First-principles data

According to WC, CuPd₂Zr in I4/mmm has a DOS within ~0.2 eV of E_F of 0.394 states/eV per atom and an average v_F of 5.133 10⁵ m/s. According to HSE12s, anti-Th3P4-type As₃Yb₄ has a DOS within ~0.4 eV of E_F of 0.552 states/eV per atom. According to LDA, the (10-10) MgPtSn surface in P-62m (17.2-Å-thick slab) (remark: doubtful) has a DOS within ~0.2 eV of E_F of 0.349 states/eV per atom. According to SG4, the (100) Ag₄Pt₅ surface in I4/mmm (8.5-Å-thick slab) (remark: doubtful: it includes the strain energy of another functional's geometry) has a γ_surf of 2.0 J m⁻². According to LDA, Ag₂As₂CuFeO₈ in P-4 has a total magnetic moment per atom of 0.3 μ_B/atom. At the LDA level, Ta8V8Fe5Co3 in P422 (remark: doubtful: it includes the strain energy of another functional's geometry) shows a heat of formation of -0.1 eV atom⁻¹. At the v2-sregTM level, the (100) BiCa₂Pd₂ surface in P4/mbm (3.9-Å-thick slab) shows a WF of 3.0 eV. According to r²SCAN, the (110) Co₅Ga₄Ge surface in P4/mmm (8.0-Å-thick slab) (remark: doubtful) has a DOS within ~0.2 eV of E_F of 0.417 states/eV per atom, a spin polarization P close to the Fermi level of 4.73 % and a maximum local spin moment of 1.481 Bohr magnetons.